Simulation summary

YIn$_{4}$P$_{5}$ in I$\bar{4}$m2, No. 119 by GGA-PBEsol (remark: doubtful: two programs disagree under PBEsol) -> formation energy -0.34 eV per atom
HfAgNiAl in P63mc by MACE-MPA-0 (machine-learned potential) -> formation energy -0.33 eV per atom
Nb$_{2}$H in C2/m, No. 12 by HSE -> formation energy -0.20 eV per atom
monoclinic AuCl2IKRb3 in Pm by MACE-MPA-0+D3(BJ) (machine-learned potential) -> formation energy -1.56 eV per atom
Rh$_{2}$ZnGe in P4/mmm, No. 123 by r²SCAN -> formation energy -0.49 eV per atom
Mg$_{2}$Y$_{3}$In in P$\bar{3}$m1, No. 164 by MS-PBEl -> formation energy -0.32 eV per atom
Pt3Cd2 in P-3m1 by PET-MAD-S 1.6 (machine-learned potential) -> formation energy -0.18 eV per atom
Hf$_{4}$ZrCu in P4/mmm, No. 123 by GGA-PBEsol -> formation energy -0.05 eV per atom
CaPd2Sn in R-3m by r²SCAN -> formation energy -0.73 eV per atom
La$_{2}$InSbTe$_{6}$ in Cm, No. 8 by DFT-LDA -> formation energy -0.78 eV per atom
SrPdCu$_{2}$ in R$\bar{3}$m, No. 166 by HSE (remark: doubtful: it includes the strain energy of another functional's geometry) -> formation energy -0.28 eV per atom
Mg2Pd in I4/mcm by r²SCAN -> formation energy -0.53 eV per atom
BeCu2SnTe4 in I-42m by PET-OMAD-S (machine-learned potential) -> formation energy -0.14 eV per atom
ordered Sr<sub>0.5</sub>Ca<sub>0.5</sub>InSn<sub>4</sub> in C2/m by DFT-LDA -> formation energy -0.32 eV per atom
HfTeH$_{2}$ in R3m, No. 160 by GGA-PBEsol -> formation energy -0.61 eV per atom
Al3PSb2 in P3m1 by vdW-DF3-opt1 -> formation energy -0.27 eV per atom